First-principles data

1. 2H-CuScO2 [P63/mmc]: r²SCAN mass density 4.59 g/cm3, signed distance to the hull of all other phases (positive above) 9 meV per atom, atomisation energy per atom 5.99 eV per atom
2. KTlTe₂ [P6̄m2]: r2SCAN+rVV10 mass density 5.08 g/cm3, signed distance to the hull of all other phases (positive above) 78 meV per atom, atomisation energy per atom 2.66 eV per atom
3. V3PtO [Pm-3m]: r²SCAN mass density 9.59 g/cm3, signed distance to the hull of all other phases (positive above) 58 meV per atom, atomisation energy per atom 5.69 eV per atom, Fermi-level density of states 0.54 per eV per atom
4. GaTeI [P3m1]: r2SCAN+D4 mass density 5.10 g/cm3, signed distance to the hull of all other phases (positive above) 19 meV per atom [experiment: GaTeI (phase not stated): density = 4.75 g/cm³]